RPBE-D3//r2SCAN+rVV10 run on C2H5SH* on clean InAs(110), molecular adsorption, coverage 0.64 nm⁻² (remark: the same calculation in r2SCAN+rVV10 missed its lab check) finished: adsorption energy (negative if bound) = -0.81 eV
PBEsol on r2SCAN+rVV10 geometries run on free-standing ZrO2 slab (parent phase: polar orthorhombic Pca21, orientation: (011), cation layers: 8), polar c axis, F⁻ adsorption on the positive face and F-for-O substitution on the negative face, 1 of each per 38 Å² surface cell (remark: not checked against measurements; the bare film is only metastable) finished: energy change from the bare film (per pair of charges put on the faces, taking up HF and giving off H2O, negative if favorable) = -3.434 eV
RPBE on r2SCAN geometries run on Hf (P63/mmc), Si on Hf's site (remark: not checked against measurements) finished: solution energy (against bulk Si) = -0.50 eV
ωB97M-V//r2SCAN+rVV10 run on otherwise clean Al0.5Ga0.5N(10-10), reaction CH3* + H* → CH4(g) (recombinative desorption) at two bonded surface atoms (Ga-CH3 and N-H), 1.27 nm² cell (remark: not checked against measurements; one random arrangement of the alloy) finished: reaction energy (to the separated products) = 1.71 eV, reaction energy (to the adsorbed products, before desorption) = 1.42 eV, desorption energy of the gaseous product = 0.30 eV